According to r2SCAN, YInSe2 (R-3m, #166) has a total magnetic moment per atom of 0.00 μ_B/atom.